crystal  case  theory  remark  ΔE relative to the polar Pca2_1 phase [meV per formula unit]
Ba,Nb:HfO2, orthorhombic Pbcn, 6.25% Ba + 12.5% Nb on cation sites  fully relaxed, single Hf26Nb4Ba2O64 SQS  HSE06 on r2SCAN+rVV10 geometries  not checked against measurements  -66.0
Y,W co-doped antipolar orthorhombic Pbca Hf0.5Zr0.5O2 with 6.25% Y and 3.12% W on the cation sites  fully relaxed, single Zr15Hf14Y2WO64 SQS  r2SCAN meta-GGA  not checked against measurements  -12.2
Ba-doped antipolar orthorhombic Pbca Hf0.25Zr0.75O2 with 6.25% Ba on the cation sites and 3.12% charge-compensating O vacancies on the O sites  fully relaxed, single Zr23Hf7Ba2O62 SQS  HSE06 on r2SCAN+rVV10 geometries  not checked against measurements  -19.4
monoclinic (P21/c) ZrO2 with Tb on 12.5% of the cation sites and compensating vacancies on 3.12% of the O sites  stress-free, one quasi-random Zr28Tb4O62 cell  DFT-LDA  not checked against measurements; a more distorted form of the stress-free polar phase is lower  -28.6
Y/P co-doped tetragonal HfO2 (P42/nmc) with 6.25% Y and 6.25% P on the cation sites  fully relaxed, single Hf28Y2P2O64 SQS  r2SCAN meta-GGA  the same calculation in r2SCAN+rVV10 missed its lab check; the tetragonal cell is distorted, and is tetragonal only on average  -86.3
antipolar orthorhombic (Pbca) ZrO2 with Al on 12.5% of the cation sites and compensating vacancies on 3.12% of the O sites, with the dopants filling adjacent cation planes in turn, normal to the polar phase's b axis  stress-free, Zr28Al4O62 cell  DFT (PBEsol)  not checked against measurements; the polar phase is strongly distorted  16.7
antipolar orthorhombic (Pbca) Hf0.25Zr0.75O2 with Ca on 6.25% of the cation sites and compensating vacancies on 3.12% of the O sites  stress-free, one quasi-random Zr23Hf7Ca2O62 cell  DFT-LDA  not checked against measurements  -15.0
yttrium and hydrogen co-doped monoclinic HfO2 (P21/c) with cation-site and anion-site dopant fractions of 6.25% and 3.12% respectively  fully relaxed, single Hf30Y2O62H2 SQS  HSE06 on r2SCAN+rVV10 geometries  not checked against measurements  -63.1
monoclinic (P21/c) HfO2 with Ca on 3.12% of the cation sites and Nb on 6.25% of the cation sites  stress-free, one quasi-random Hf29Nb2CaO64 cell  r2SCAN+rVV10  not checked against measurements  -40.6
tetragonal (P42/nmc) ZrO2 with Y on 6.25% of the cation sites and Mo on 3.12% of the cation sites  stress-free, one quasi-random Zr29Y2MoO64 cell  r2SCAN+rVV10  this method missed its lab check  -0.4